Computed values

W₂Nb₂S₄Te₃Se (Pm)
functional: HSE06
remark: doubtful: it includes the strain energy of another functional's geometry
excess enthalpy over a mechanical mixture of R3m WNbS₂Se₂ and R3m WNbS₂Te₂: -5.906 meV/atom